First-principles data

SCAN+rVV10 gives the neutral Zr_i defect in IrSb2Zr6 (space group P31m, #157) (27-atom supercell, referenced to the pure elements) (remark: doubtful: it includes the strain energy of another functional's geometry) a formation energy of 4.7 eV.
r2SCAN gives the neutral V_Mg defect in Cu2Ga2MgSc (space group P-3m1, #164) (36-atom supercell, referenced to the pure elements) a formation energy of 2.0 eV.
r2SCAN predicts that a neutral As vacancy (next to 3 Al and 1 Ga) in In2GaAlAs4 (space group R3m) (32-atom cell, from the pure elements) has a formation energy of 4.1 eV.
HSE06 predicts that the neutral O_i defect in CrPd3 (space group Fmmm, #69) (in the palladium-rich limit, using a cell of 32 atoms) (remark: doubtful: it includes the strain energy of another functional's geometry) has a formation energy of 0.0 eV.